Computed values

With r2SCAN+rVV10 with HSE06 band edges, we obtain for Mg3Sb2(0001) (P-3m1) on YI3(0001) (R-3) a VBO (Mg3Sb2 relative to YI3) of 3.20 eV and a CBO (Mg3Sb2 relative to YI3) of 0.337 eV.
Calculations on SrP(10-10) (P-62m) on BaSnO3(110) (Pm-3m) with r2SCAN+rVV10 with HSE06 band edges yield a VBO (SrP relative to BaSnO3) of 2.49 eV and a CBO (SrP relative to BaSnO3) of 1.04 eV.
Calculations on LaLuO3(001) (Pnma) on NaYS2(10-14) (R-3m) with r2SCAN+rVV10 with HSE06 band edges yield a VBO (LaLuO3 relative to NaYS2) of -0.957 eV and a CBO (LaLuO3 relative to NaYS2) of 2.42 eV.
Calculations on Ca2Nb2O7(110) (Fd-3m) on LaAlO3(11-20) (R-3c) with r2SCAN+rVV10 with HSE06 band edges yield a VBO (Ca2Nb2O7 relative to LaAlO3) of 0.884 eV and a CBO (Ca2Nb2O7 relative to LaAlO3) of -1.43 eV.
With r2SCAN+rVV10 with HSE06 band edges, we obtain for CaZn2As2(0001) (P-3m1) on Ge(111) (Fd-3m) a VBO (CaZn2As2 relative to Ge) of -0.184 eV and a CBO (CaZn2As2 relative to Ge) of 0.359 eV.
With r2SCAN+rVV10 with HSE06 band edges, we obtain for BN(0001) (P6_3/mmc) on OsP2(010) (Pnnm) a VBO (BN relative to OsP2) of -0.891 eV and a CBO (BN relative to OsP2) of 3.25 eV.
With r2SCAN+rVV10 with HSE06 band edges, we obtain for ZrO2(110) (Fm-3m) on SiO2(10-10) (P3_221) a VBO (ZrO2 relative to SiO2) of 0.404 eV and a CBO (ZrO2 relative to SiO2) of -2.46 eV.
Calculations on ZrSiO4(110) (I4_1/amd) on MnF2(101) (P4_2/mnm) with r2SCAN+rVV10 with HSE06 band edges yield a VBO (ZrSiO4 relative to MnF2) of -0.807 eV and a CBO (ZrSiO4 relative to MnF2) of 0.865 eV.
With r2SCAN+rVV10 with HSE06 band edges, we obtain for SrSi6N8(010) (Imm2) on SnO2(100) (P4_2/mnm), coincidence cell 2 a VBO (SrSi6N8 relative to SnO2) of 2.03 eV and a CBO (SrSi6N8 relative to SnO2) of 3.62 eV.
With r2SCAN+rVV10 with HSE06 band edges, we obtain for SiC2N4(110) (Pn-3m) on CuInS2(110) (I-42d) a VBO (SiC2N4 relative to CuInS2) of -2.43 eV and a CBO (SiC2N4 relative to CuInS2) of 1.95 eV.
With r2SCAN+rVV10 with HSE06 band edges, we obtain for BiOCl(001) (P4/nmm) on InAs(100) (F-43m) a VBO (BiOCl relative to InAs) of -3.63 eV and a CBO (BiOCl relative to InAs) of -0.555 eV.
Calculations on BaO(100) (Fm-3m) on MgO(100) (Fm-3m) with r2SCAN+rVV10 with HSE06 band edges yield a VBO (BaO relative to MgO) of 1.06 eV and a CBO (BaO relative to MgO) of -2.41 eV.
With r2SCAN+rVV10 with HSE06 band edges, we obtain for BiFeO3(11-20) (R3c) on BaTiO3(110) (P4mm) a VBO (BiFeO3 relative to BaTiO3) of 0.537 eV and a CBO (BiFeO3 relative to BaTiO3) of 0.633 eV.
Calculations on P43212 ZnP2(001) on Cmcm NaAlF4(010) with r2SCAN+rVV10 with HSE06 band edges yield a VBO (ZnP2 relative to NaAlF4) of 5.07 eV and a CBO (ZnP2 relative to NaAlF4) of -2.10 eV.
With r2SCAN+rVV10 with HSE06 band edges, we obtain for R-3c PrAlO3(11-20) on F-43m InAs(110) (remark: 4f levels left out) a VBO (PrAlO3 relative to InAs) of -3.17 eV and a CBO (PrAlO3 relative to InAs) of 1.98 eV.
Calculations on Ge(110) (Fd-3m) on UO3(110) (Pm-3m) with r2SCAN+rVV10 with HSE06 band edges yield a VBO (Ge relative to UO3) of 2.04 eV and a CBO (Ge relative to UO3) of 0.371 eV.